| Crystal | Method | Remark | Result |
|---|---|---|---|
| VIr<sub>3</sub>(100) (Pm-3m)/YSe(100) (Fm-3m) junction | r²SCAN+rVV10 | - | ideal work of separation (W<sub>sep</sub>) 2.68 J/m2; shortest interfacial contact distance 2.81 angstrom; work function of VIr<sub>3</sub> minus that of YSe 2.61 eV |
| MnIr(110) (P4/mmm)/CdS(10-10) (P6<sub>3</sub>mc) junction | r²SCAN+rVV10 | - | shortest interfacial contact distance 2.33 angstrom; interfacial dipole energy -0.0264 eV |
| LaMg(110) (Pm-3m)/MoGe<sub>2</sub>(001) (Pnma) junction | r²SCAN+rVV10 | - | ideal work of separation (W<sub>sep</sub>) 2.74 J/m2; shortest interfacial contact distance 2.69 angstrom; work function of LaMg minus that of MoGe<sub>2</sub> -1.97 eV |
| vertical LaOI/MoTe<sub>2</sub> heterostructure of monolayers | r²SCAN+rVV10 | - | E<sub>bind</sub> 12.6 meV/Å^2; separation between the two sheets 3.91 angstrom; interface dipole potential step -0.0769 eV |
| La<sub>2</sub>O<sub>2</sub>Te(103) (I4/mmm) on a Pr<sub>2</sub>O<sub>2</sub>Te(103) (I4/mmm) substrate | r²SCAN+rVV10 with HSE06 band edges | 4f levels left out | valence band offset ΔE<sub>v</sub> (positive if lower in Pr<sub>2</sub>O<sub>2</sub>Te) 0.00521 eV; conduction band offset ΔE<sub>c</sub> (positive if lower in Pr<sub>2</sub>O<sub>2</sub>Te) 0.375 eV |
| LaPd<sub>3</sub>(111) (Pm-3m)/LiNbO<sub>2</sub>(0001) (P6<sub>3</sub>/mmc) junction | r²SCAN+rVV10 | this method failed a lab check: work of separation | ideal work of separation (W<sub>sep</sub>) 1.59 J/m2 |
| Fm-3m ZrO2(111) on R-3 SbI3(0001) | r²SCAN+rVV10 | - | ideal work of separation (W<sub>sep</sub>) 0.365 J/m2; shortest interfacial contact distance 2.96 angstrom; interfacial dipole energy 0.270 eV |
| Ag<sub>3</sub>Sn(001) (Pmmn)/Mg(10-11) (P6<sub>3</sub>/mmc) junction | r²SCAN+rVV10 | - | ideal work of separation (W<sub>sep</sub>) 1.66 J/m2; shortest interfacial contact distance 2.74 angstrom; work function of Ag<sub>3</sub>Sn minus that of Mg 0.590 eV |
| R-3m Bi2Se3(0001) on R-3m RbSmS2(0001) | r²SCAN+rVV10 with HSE06 band edges | 4f levels left out | valence band offset ΔE<sub>v</sub> (positive if lower in RbSmS<sub>2</sub>) -1.00 eV; conduction band offset ΔE<sub>c</sub> (positive if lower in RbSmS<sub>2</sub>) -3.87 eV |
| SrHg(110) (Pm-3m)/NiSi<sub>2</sub>(110) (Fm-3m) junction | r²SCAN+rVV10 | - | ideal work of separation (W<sub>sep</sub>) 2.21 J/m2; shortest interfacial contact distance 2.85 angstrom; work function of SrHg minus that of NiSi<sub>2</sub> -1.72 eV |
| CrBr<sub>3</sub>(0001) (R-3)/WSe<sub>2</sub>(0001) (P6<sub>3</sub>/mmc) junction | r²SCAN+rVV10 | - | ideal work of separation (W<sub>sep</sub>) 0.247 J/m2; shortest interfacial contact distance 3.62 angstrom; interfacial dipole energy 0.241 eV |
| Al(110) (Fm-3m) contact on AgAlO<sub>2</sub>(10-10) (P6<sub>3</sub>/mmc) | r²SCAN+rVV10 with HSE06 band edges | this method failed a lab check: a barrier's change between two metals on one substrate | Schottky barrier Φ<sub>n</sub> 1.19 eV; Schottky barrier Φ<sub>p</sub> 1.69 eV |